crystal	system	theory	remark	result
amorphous HfO2 with 6.7 OH per nm²	reaction O-H* + Hf(NMe2)4 → O-Hf(NMe2)3* + HNMe2 (Hf(NMe2)4 = tetrakis(dimethylamido)hafnium) at a full inhibitor layer of 1,2,4-triazole (bound by triazole + OH* → C2H2N3* + H2O; 4.2 per nm²), less one molecule per cell,, 1.19 nm² cell, gas at 10 Pa	transition-state theory on optB88-vdW//r2SCAN+rVV10	not checked against measurements; one patch of a glass that a learned potential made; the top may be a constrained point on the way into the layer; with estimated vibrations	Arrhenius activation energy of the reaction from the adsorbed state at 250 °C 0.69 eV; decadic logarithm of the rate coefficient in s⁻¹ for reaction out of the adsorbed state at 250 °C 6.5
TiN(111), with a full layer of O in the places of the next N, and H on one O in three	reaction Ru(PhEt)(Et-chd) → C16H21Ru* + H* (by C-H scission; Ru(PhEt)(Et-chd) = (1-ethyl-1,4-cyclohexadiene)(ethylbenzene)ruthenium), 0.93 nm² cell	RPBE//r2SCAN+rVV10	r2SCAN+rVV10 missed its lab check on barriers; crowded by its periodic images	activation barrier from the adsorbed state 3.17 eV; ΔETS (vs. separated reactants) 3.67 eV
amorphous SiO2 with 4.1 OH per nm²	reaction O-H* + NiCp2 → O-Ni(C5H5)* + CpH (NiCp2 = bis(cyclopentadienyl)nickel) at a full inhibitor layer of (dimethylamino)trimethylsilane (bound by SiMe3(NMe2) + H* → SiC3H9* + C2H7N; 2.8 per nm²), less one molecule per cell,, 1.45 nm² cell, gas at 10 Pa	transition-state theory on ωB97M-V//r2SCAN+rVV10	not checked against measurements; one patch of a glass that a learned potential made; the slab has a lower form; with estimated vibrations	Arrhenius activation energy of the reaction from the adsorbed state at 250 °C 1.23 eV; decadic logarithm of the rate coefficient in s⁻¹ for reaction out of the adsorbed state at 250 °C -0.1; log10 kr (reverse reaction, kr in s⁻¹) at 250 °C 7.1; Arrhenius-form activation energy for release of the gaseous product from the surface at 250 °C 0.42 eV; log10(k_des/s⁻¹) of the gaseous product at 250 °C 12.6; lg of the reactive collision probability at the surface at 250 °C -10.0
bare W(110) surface	reaction C6H5* + H2O → C6H6 + OH* at a full inhibitor layer of C6H6 (bound by C6H6 → C6H5* + ½ H2; 2.7 per nm²), cell footprint 1.48 nm²	RPBE//r2SCAN+rVV10	r2SCAN+rVV10 missed its lab check on layers' densities and losses; includes a rearrangement of the surface	activation barrier from the adsorbed state 0.14 eV
bare Ru(0001) surface	reaction Ru(acac)3 → Ru(acac)2* + acac* (Ru(acac)3 = tris(acetylacetonato)ruthenium) at a full inhibitor layer of butanethiol (bound by BuSH → C4H9S* + ½ H2; 5.7 per nm²), less one molecule per cell,, cell footprint 1.57 nm²	optB88-vdW//r2SCAN+rVV10	not checked against measurements; a structure isn't fully relaxed; a surface atom is drawn up, over an unknown barrier; from a constrained structure, not a true saddle	ΔETS (vs. separated reactants) 4.94 eV; activation barrier from the adsorbed state 6.28 eV; shift of the transition-state energy by the inhibitor, inhibited less uninhibited surface, each at its best site 7.85 eV